First-principles data

According to DFT-LDA, orthorhombic In3Ag2Au (Amm2) (ε_[100] = +1%, uniaxial) has a mean atomic volume of 19.4 Å3/atom. According to SevenNet-0 (machine-learned potential), monoclinic PbCu2O2 (C2/c) has an E_f of -0.73 eV atom⁻¹.